Calculated properties

| Crystal | System | Theory | Remark | E_opt(0→-1) above the valence-band top of monoclinic HfO2 [eV] | E(q = -1, geometry of q = 0) − E(q = -1, relaxed geometry) [eV] | E_opt(-1→0) above the valence-band top of monoclinic HfO2 [eV] | E(q = 0, geometry of q = -1) − E(q = 0, relaxed geometry) [eV] | Mass-weighted displacement ΔQ between charge states 0 and -1 [amu^½ Å] |
|---|---|---|---|---|---|---|---|---|
| La on Hf's site near the interface of monoclinic HfO2(001) on amorphous SiO2 | 0.9 Å into the monoclinic HfO2 from interface 2, at a site bonded to 7 O | HSE06 | one site in one model; a metastable level; this method missed its lab check | 3.19 | 1.73 | 0.18 | 1.28 | 4.0 |